When In2AlSb2As (Imm2) (on the lattice of In2GaSb2As) is calculated with HSE06, the calculated E_gap is 0.74 eV.